Calculated properties

Within RPBE//rev-vdW-DF2, SiI4 adsorbed on Si-terminated TiSi(210) (axes b < c < a) (remark: the same calculation in rev-vdW-DF2 missed its lab check; an adsorbate has partly split; some starts fell apart, so it may be short-lived) is found to have an E$_{ad}$ (negative = bound) of -0.80 eV and a ΔE$_f$ (vs. HI(g), SiH$_4$(g), H$_2$(g)) of -3.12 eV. HCl adsorbed on AlN(0001), with OH on three in four of the top Al atoms and H2O on the rest (coverage 1.00 per nm², intact) was studied in HSE06-D3//r²SCAN+rVV10 (remark: not checked against measurements; the slab has an unscreened polarization field; the surface is metastable, as it has a lower form; at best metastable, as a reacted form is lower in r2SCAN+rVV10), where its energy of adsorption, negative when adsorption is favorable equals -0.21 eV. RuCp2 adsorbed on bare RuO2(110) (coverage 0.85 per nm², intact) was studied in rev-vdW-DF2 (remark: the same calculation in r2SCAN+rVV10 missed its lab check), where its energy of adsorption, negative when adsorption is favorable equals -1.09 eV. CH3CH(CH3)OH adsorbed on Ru(0001) precovered with 1.9 (EtCp) per nm² (1.59 nm² cell) was studied in rev-vdW-DF2 (remark: this method missed its lab check on clean surfaces), where its E$_{ad}$ (negative = bound) equals -0.78 eV. adsorbed N$_2$H$_4$ on Mo(110) with preadsorbed (CH$_3$)$_3$CN at 1.7 per nm² (A = 1.75 nm²) was studied in optB88-vdW//rev-vdW-DF2 (remark: the same calculation in rev-vdW-DF2 missed its lab check on clean surfaces), where its E$_{ad}$ (negative = bound) equals -1.63 eV. Within HSE06-D3//r²SCAN+rVV10, SiF$_2$ on clean Si(100)-p(2×2) with buckled dimers (molecular adsorbate, areal density 0.85 nm⁻²) (remark: the same calculation in r2SCAN+rVV10 missed its lab check) is found to have an energy of adsorption, negative when adsorption is favorable of -2.35 eV. atomic F adsorbed on hydroxylated monoclinic HfO2(001), with 7.6 bridging OH per nm² (coverage 0.95 per nm²) was studied in rev-vdW-DF2//r²SCAN+rVV10 (remark: not checked against measurements; a bond of the surface opens), where its energy of adsorption, negative when adsorption is favorable equals -2.87 eV and its adsorption energy with respect to 1/2 F$_2$(g) equals -1.69 eV. Within rev-vdW-DF2, CH$_3$CHCH$_2$ adsorbate on Mo$_3$Si(110), Si-terminated (remark: this method missed its lab check) is found to have an E$_{ad}$ (negative = bound) of -0.76 eV and a formation energy relative to CH$_4$(g) and H$_2$(g) of 2.08 eV. Within rev-vdW-DF2, C$_2$H$_4$ on Al/Sc-terminated Al$_3$Sc(111) with 13.8 preadsorbed N atoms/nm² (A = 1.16 nm²) (remark: this method missed its lab check on clean surfaces; the surface itself rearranges; the layer rearranges into a lower form than its reference; the layer is metastable) is found to have an E$_{ad}$ (negative = bound) of -1.53 eV and a coverage-induced change in adsorption energy from the clean surface (positive if weaker) of -0.54 eV. Si(OEt)4 adsorbed on bare anatase TiO2(101) (molecular adsorbate, areal density 0.52 nm⁻²) was studied in rev-vdW-DF2//r²SCAN+rVV10 (remark: not checked against measurements; at best metastable, as a reacted form is lower in r2SCAN+rVV10), where its energy of adsorption, negative when adsorption is favorable equals -1.44 eV. MeCHO adsorbed on amorphous SiO2 with 4.1 Si-CH3 per nm² (molecular adsorbate, areal density 0.69 nm⁻²) was studied in r²SCAN+rVV10 (remark: not checked against measurements; one small patch, and a learned potential made the glass; at best metastable, as a reacted form is lower in r2SCAN+rVV10), where its energy of adsorption, negative when adsorption is favorable equals -0.48 eV. Within rev-vdW-DF2//r²SCAN+rVV10, F$_2$ adsorbed on fluorinated β-Ga$_2$O$_3$(010) with 2.9 terminal and 8.7 bridging F per nm² (molecular adsorbate, areal density 0.73 nm⁻²) (remark: not checked against measurements; the surface is metastable, as it has a lower form; at best metastable, as a reacted form is lower in r2SCAN+rVV10) is found to have an energy of adsorption, negative when adsorption is favorable of -0.26 eV. Within r²SCAN+rVV10//rev-vdW-DF2, AlCl2I on Al-terminated Al3Ti(110) (remark: the same calculation in rev-vdW-DF2 missed its lab check) is found to have an E$_{ad}$ (negative = bound) of -2.26 eV and an E$_{form}$ using solid Al and HCl, HI and H$_2$ gases as references of -5.28 eV. Within RPBE-D3//r²SCAN+rVV10, SiCl$_4$ adsorbed on the clean GaAs(110) surface (molecular adsorbate, areal density 0.74 nm⁻²) (remark: the same calculation in r2SCAN+rVV10 missed its lab check; at best metastable, as a reacted form is lower in r2SCAN+rVV10) is found to have an energy of adsorption, negative when adsorption is favorable of -0.40 eV. Within HSE06-D3//r²SCAN+rVV10, N$_2$O adsorbed on the clean Cu$_2$O(111) surface (molecular adsorbate, areal density 0.81 nm⁻²) (remark: distant slab atoms move, so it may depend on the cell's size; the surface is metastable, as it has a lower form) is found to have an energy of adsorption, negative when adsorption is favorable of -0.71 eV. Within rev-vdW-DF2//r²SCAN+rVV10, HCl adsorbed on Cl-terminated Ge(100)-(2×1) with one Cl per dimer atom (molecular adsorbate, areal density 0.78 nm⁻²) (remark: not checked against measurements) is found to have an energy of adsorption, negative when adsorption is favorable of -0.14 eV. Within rev-vdW-DF2, atomic chlorine on the bare Cu(111) surface (adsorbate loading of 1.14 per nm²) (remark: the same calculation in r2SCAN+rVV10 missed its lab check) is found to have an energy of adsorption, negative when adsorption is favorable of -3.38 eV and an adsorption energy with respect to 1/2 Cl$_2$(g) of -1.97 eV. iPrOH adsorbed on 4H-SiC(0001), with one OH on each top Si atom (coverage 1.02 per nm², intact) was studied in rev-vdW-DF2//r²SCAN+rVV10 (remark: not checked against measurements; an idealized termination), where its energy of adsorption, negative when adsorption is favorable equals -0.56 eV. Co(0001) with adsorbed HF and no other surface species or termination layer (molecular adsorbate, areal density 1.19 nm⁻²) was studied in r²SCAN+rVV10 (remark: this method missed its lab check), where its energy of adsorption, negative when adsorption is favorable equals -0.24 eV. Within vdW-DF2, octafluorocyclobutane adsorbed on TiN(111), with a full layer of O in the places of the next N, and H on one O in three (molecular adsorbate, areal density 1.08 nm⁻²) (remark: not checked against measurements; an idealized termination) is found to have an energy of adsorption, negative when adsorption is favorable of -0.42 eV. Within rev-vdW-DF2//r²SCAN+rVV10, TiCl$_4$ adsorbed on the clean MgO(100) surface (molecular adsorbate, areal density 0.71 nm⁻²) (remark: not checked against measurements; a bond of the surface opens) is found to have an energy of adsorption, negative when adsorption is favorable of -1.89 eV. Within r²SCAN+rVV10, OH adsorbed on Si0.5Ge0.5(100), with OH on each dimer's Si and H on its Ge, on alternate sides of the row (molecular adsorbate, areal density 0.82 nm⁻²) (remark: not checked against measurements; one random arrangement of the alloy; a bond of the surface opens) is found to have an energy of adsorption, negative when adsorption is favorable of -3.14 eV. Within r²SCAN+rVV10, N,N'-dimethyl-2,4-pentanediimine (enamine) adsorbed on hydroxylated α-Al2O3(0001), with 15.3 bridging OH per nm² (coverage 0.73 per nm², intact) (remark: not checked against measurements) is found to have an energy of adsorption, negative when adsorption is favorable of -1.07 eV. SF$_6$ on bare NiSi(010), Miller indices referred to the Pnma cell with b as the short axis (molecular adsorbate, areal density 0.89 nm⁻²) was studied in rev-vdW-DF2 (remark: not checked against measurements; the thin slab distorts; the surface is metastable, as it has a lower form; at best metastable, as a reacted form is lower in r2SCAN+rVV10), where its energy of adsorption, negative when adsorption is favorable equals -0.19 eV. AlMe2Cl adsorbed on diamond(100)-(2×1), with one H on each dimer atom (molecular adsorbate, areal density 0.99 nm⁻²) was studied in RPBE-D3//r²SCAN+rVV10 (remark: not checked against measurements; counts from the monomer, though the vapour can be largely dimers), where its energy of adsorption, negative when adsorption is favorable equals -0.43 eV. MoO$_2$I$_2$ adsorbate on Mo$_5$Si$_3$(110), Si-terminated was studied in rev-vdW-DF2 (remark: this method missed its lab check), where its E$_{ad}$ (negative = bound) equals -3.43 eV and its E$_{form}$ using solid Mo and HI, H$_2$O and H$_2$ gases as references equals -4.01 eV. Within r²SCAN+rVV10, fluorine atom adsorbed on the clean (100) facet of TaC (adsorbate loading of 0.78 per nm²) (remark: this method missed its lab check) is found to have an energy of adsorption, negative when adsorption is favorable of -5.46 eV and an adsorption energy with respect to 1/2 F$_2$(g) of -4.60 eV. H2 adsorbed on Si-terminated ZrSi2(021) (axes c < a < b) was studied in r²SCAN+rVV10//rev-vdW-DF2 (remark: the same calculation in rev-vdW-DF2 missed its lab check), where its E$_{ad}$ (negative = bound) equals -0.17 eV. Within RPBE-D3//r²SCAN+rVV10, SiMe3(NMe2) adsorbed on amorphous Si2N2O with 1.7 NH2, 3.4 OH and 3.4 NH per nm² (molecular adsorbate, areal density 0.85 nm⁻²) (remark: not checked against measurements; one small patch, and a learned potential made the glass; the surface is metastable, as it has a lower form) is found to have an energy of adsorption, negative when adsorption is favorable of -0.80 eV. Within r²SCAN+rVV10//rev-vdW-DF2, HCl on Si-terminated tetragonal MoSi$_2$(112) with 14.5 preadsorbed O atoms per nm² (A = 1.24 nm²) (remark: the same calculation in rev-vdW-DF2 missed its lab check on clean surfaces; the surface itself rearranges; the layer has a lower arrangement that the search missed; may include a further rebuilding of the surface) is found to have an E$_{ad}$ (negative = bound) of -0.32 eV and a coverage-induced change in adsorption energy from the clean surface (positive if weaker) of -0.03 eV. Within HSE06-D3//r²SCAN+rVV10, CF$_3$ on freestanding 1L-MoS$_2$ (molecular adsorbate, areal density 0.72 nm⁻²) (remark: not checked against measurements) is found to have an energy of adsorption, negative when adsorption is favorable of -0.22 eV. SiH3(NMe2) adsorbed on bare InP(110) (molecular adsorbate, areal density 0.68 nm⁻²) was studied in HSE06-D3//r²SCAN+rVV10 (remark: the same calculation in r2SCAN+rVV10 missed its lab check), where its energy of adsorption, negative when adsorption is favorable equals -1.22 eV.